Calculated properties

V_Ta-mediated Cr_Ta diffusion in bcc Ta (path: the lowest for long-range travel) was studied in RPBE (remark: the same calculation in PBEsol missed its lab check), where its ΔP_min, lowest principal value of the transition-state elastic dipole tensor less the orientational average of the ground-state one (P > 0 for expansion) equals 4.0 eV, its middle principal value of the elastic dipole difference between the transition state and the orientational average of the ground state, positive for expansion equals 4.0 eV and its largest principal value of the saddle-point elastic dipole tensor relative to the orientationally averaged ground-state dipole tensor (positive for lattice expansion) equals 4.6 eV. Diffusion of interstitial antimony in bixbyite Y2O3 (path: the lowest for long-range travel, charge -1) was studied in r2SCAN (remark: a rival form or path lies close; not checked against measurements), where its ΔP_min, lowest principal value of the transition-state elastic dipole tensor less the orientational average of the ground-state one (P > 0 for expansion) equals -15.1 eV, its middle principal value of the elastic dipole difference between the transition state and the orientational average of the ground state, positive for expansion equals -1.9 eV and its largest principal value of the saddle-point elastic dipole tensor relative to the orientationally averaged ground-state dipole tensor (positive for lattice expansion) equals 11.6 eV. Within PBEsol, diffusion of interstitial platinum in ZrSiO4 (space group I41/amd) (path: the lowest for long-range travel along one line, charge 0) (remark: a rival form or path lies close; not checked against measurements) is found to have a ΔP_min, lowest principal value of the transition-state elastic dipole tensor less the orientational average of the ground-state one (P > 0 for expansion) of -0.2 eV, a middle principal value of the elastic dipole difference between the transition state and the orientational average of the ground state, positive for expansion of 0.6 eV and a largest principal value of the saddle-point elastic dipole tensor relative to the orientationally averaged ground-state dipole tensor (positive for lattice expansion) of 5.6 eV. Ta migration by the interstitial mechanism in hexagonal La2O3 (space group P-3m1) (path: the lowest for long-range travel within one plane, charge +2) was studied in r2SCAN (remark: a rival form or path lies close; the supercell may bias an open shell's anisotropy; not checked against measurements), where its ΔP_min, lowest principal value of the transition-state elastic dipole tensor less the orientational average of the ground-state one (P > 0 for expansion) equals 8.2 eV, its middle principal value of the elastic dipole difference between the transition state and the orientational average of the ground state, positive for expansion equals 11.5 eV and its largest principal value of the saddle-point elastic dipole tensor relative to the orientationally averaged ground-state dipole tensor (positive for lattice expansion) equals 14.4 eV. Diffusion of interstitial zinc in AlAs (path: the lowest for long-range travel, charge 0) was studied in r2SCAN (remark: a rival form or path lies close; not checked against measurements), where its ΔP_min, lowest principal value of the transition-state elastic dipole tensor less the orientational average of the ground-state one (P > 0 for expansion) equals -6.6 eV, its middle principal value of the elastic dipole difference between the transition state and the orientational average of the ground state, positive for expansion equals 5.4 eV and its largest principal value of the saddle-point elastic dipole tensor relative to the orientationally averaged ground-state dipole tensor (positive for lattice expansion) equals 5.4 eV. Within PBEsol, V_O-mediated N_O diffusion in wurtzite BeO (path: the lowest for long-range travel within one plane, charge -1) (remark: a rival form or path lies close; not checked against measurements) is found to have a ΔP_min, lowest principal value of the transition-state elastic dipole tensor less the orientational average of the ground-state one (P > 0 for expansion) of 2.2 eV, a middle principal value of the elastic dipole difference between the transition state and the orientational average of the ground state, positive for expansion of 4.1 eV and a largest principal value of the saddle-point elastic dipole tensor relative to the orientationally averaged ground-state dipole tensor (positive for lattice expansion) of 12.2 eV. Be migration by the vacancy mechanism in CaF2 (space group Fm-3m) (path: the lowest for long-range travel, on Ca's site, paired with a vacancy of Ca, charge -2) was studied in r2SCAN (remark: not checked against measurements), where its ΔP_min, lowest principal value of the transition-state elastic dipole tensor less the orientational average of the ground-state one (P > 0 for expansion) equals -3.8 eV, its middle principal value of the elastic dipole difference between the transition state and the orientational average of the ground state, positive for expansion equals 4.9 eV and its largest principal value of the saddle-point elastic dipole tensor relative to the orientationally averaged ground-state dipole tensor (positive for lattice expansion) equals 13.1 eV. Fe migration by the interstitial mechanism in monoclinic ZrO2 (space group P21/c) (path: the lowest for long-range travel within one plane, charge 0) was studied in HSE06 (remark: the supercell may bias an open shell's anisotropy; not checked against measurements), where its ΔP_min, lowest principal value of the transition-state elastic dipole tensor less the orientational average of the ground-state one (P > 0 for expansion) equals -3.0 eV, its middle principal value of the elastic dipole difference between the transition state and the orientational average of the ground state, positive for expansion equals 15.3 eV and its largest principal value of the saddle-point elastic dipole tensor relative to the orientationally averaged ground-state dipole tensor (positive for lattice expansion) equals 19.3 eV. Within r2SCAN, V_Zn-mediated Ti_Zn diffusion in cubic ZnS (path: the lowest for long-range travel, charge 0) (remark: a rival form or path lies close; not checked against measurements) is found to have a ΔP_min, lowest principal value of the transition-state elastic dipole tensor less the orientational average of the ground-state one (P > 0 for expansion) of -1.6 eV, a middle principal value of the elastic dipole difference between the transition state and the orientational average of the ground state, positive for expansion of 3.4 eV and a largest principal value of the saddle-point elastic dipole tensor relative to the orientationally averaged ground-state dipole tensor (positive for lattice expansion) of 4.5 eV. Within r2SCAN, diffusion of interstitial sulfur in 3C-SiC (path: the lowest for long-range travel, charge 0) (remark: depends on the cell's size; not checked against measurements) is found to have a ΔP_min, lowest principal value of the transition-state elastic dipole tensor less the orientational average of the ground-state one (P > 0 for expansion) of -15.3 eV, a middle principal value of the elastic dipole difference between the transition state and the orientational average of the ground state, positive for expansion of 8.3 eV and a largest principal value of the saddle-point elastic dipole tensor relative to the orientationally averaged ground-state dipole tensor (positive for lattice expansion) of 10.1 eV. Diffusion of interstitial calcium in alpha-quartz GeO2 (path: the lowest for long-range travel along one line, charge +2) was studied in PBEsol (remark: not checked against measurements), where its ΔP_min, lowest principal value of the transition-state elastic dipole tensor less the orientational average of the ground-state one (P > 0 for expansion) equals -4.4 eV, its middle principal value of the elastic dipole difference between the transition state and the orientational average of the ground state, positive for expansion equals -0.8 eV and its largest principal value of the saddle-point elastic dipole tensor relative to the orientationally averaged ground-state dipole tensor (positive for lattice expansion) equals 5.0 eV. Diffusion of interstitial tantalum in hafnon (HfSiO4) (path: the lowest for long-range travel along one line, charge +2) was studied in PBEsol (remark: a rival form or path lies close; the supercell may bias an open shell's anisotropy; not checked against measurements), where its ΔP_min, lowest principal value of the transition-state elastic dipole tensor less the orientational average of the ground-state one (P > 0 for expansion) equals -8.5 eV, its middle principal value of the elastic dipole difference between the transition state and the orientational average of the ground state, positive for expansion equals 3.1 eV and its largest principal value of the saddle-point elastic dipole tensor relative to the orientationally averaged ground-state dipole tensor (positive for lattice expansion) equals 7.2 eV.